Computed values

compound & case & method & remark & gas permeation barrier, taken as the maximum insertion energy along the easiest path through the glass with respect to the free gas [eV] & overall diffusion barrier along the optimal minimum-energy path (MEP) through the glass, referenced to the lowest-energy site [eV] & permeation-barrier zero-point correction ΔE$_{ZPE}$ [eV] \\
\hline
reduced-density amorphous SiO$_{2}$ & one Cl2 molecule, bottleneck of one cell, ring = 10 Si + 10 O, d(bottleneck center–nearest atom) = 2.81 Å in the unperturbed host, guest–host d$_{min}$ = 2.98 Å for Cl···O & r²SCAN+rVV10 & not checked against measurements; the glass is a bond-switching model & -0.18 & 0.38 & 0.02 \\